Simulation summary

We ran r2SCAN on GeSnO3 [R3m] and found that its compression modulus is 123 GPa. We ran CHGNet 0.3.0 (machine-learned potential) on BaCoNi3O8 [R-3m] (on the lattice of CaCoNi3O8) and found that its compression modulus is 164 GPa. We ran HSE06 on Ba2TaSnO6 [P4/mmm] and found that its compression modulus is 123 GPa. We ran PET-OMAD-S (machine-learned potential) on HgGeS [Pmn21] and found that its compression modulus is 23 GPa. We ran PET-OMat-S (machine-learned potential) on Rh4MnZr5 [P4/mmm] and found that its compression modulus is 160 GPa. We ran PET-OMat-S (machine-learned potential) on Ag2HgGeSe3Te [Cm] and found that its compression modulus is 41 GPa. When Nb2FeZn [P4/mmm] is calculated with MACE-MPA-0 (machine-learned potential), the compression modulus is 172 GPa. We ran PET-OMat-S (machine-learned potential) on Zr3TaGa2C2 [P-3m1] and found that its compression modulus is 132 GPa. We ran r2SCAN on Al3BAs4 [Cm] and found that its compression modulus is 85 GPa. When CoIn [Pm-3m] is calculated with LDA, the compression modulus is 164 GPa. We ran PBEsol on BaSrMgLaTe4 [P2/m] and found that its compression modulus is 43 GPa. We ran MACE-MPA-0 (machine-learned potential) on CuNiSr2 [P6_3/mmc] and found that its compression modulus is 26 GPa. When infinite-layer NiLaO2 is calculated with MACE-MPA-0 (machine-learned potential), the compression modulus is 106 GPa. When ordered Mg0.25Cd0.25Hg0.5S [Pmm2] is calculated with PET-OMAD-S (machine-learned potential), the compression modulus is 58 GPa. When Al4In2As5Sb [P3m1] is calculated with PET-OMAD-S (machine-learned potential), the compression modulus is 59 GPa. We ran SevenNet-l3i5 (machine-learned potential) on Ta2NiCo6Si2 [P3m1] and found that its compression modulus is 216 GPa.